DFT results

We ran rev-vdW-DF2 on Ru(dmpd)2 adsorbed on Ru(10-15) precovered with 5.9 NH per nm² (1.69 nm² cell, dmpd: 2,4-dimethylpentadienyl) (remark: the layer rearranges into a higher form than its reference, and a lower one may exist; the search may have missed a lower arrangement of the layer) and found that its shortest ruthenium-ruthenium bond from adsorbate to surface is 2.65 angstrom, its shortest C-Ru distance (adsorbate C, surface Ru) is 2.15 angstrom, its shortest H-Ru distance (adsorbate H, surface Ru) is 1.94 angstrom, its longest ruthenium-carbon bond length in the adsorbate is 2.38 angstrom and its length of the longest C-C bond within the adsorbed species is 1.53 angstrom.